## amorphous InGaZnO<sub>4</sub> (a-InGaZnO<sub>4</sub>), Zn atom (bonded to 4 O at 1.89 to 1.98 Å), quenched sample no. 1, free of defects
r2SCAN results
remark: such values missed their lab check; a learned potential made the glass
C_Q(⁶⁷Zn): -12.3 MHz
electric field gradient asymmetry parameter: 0.23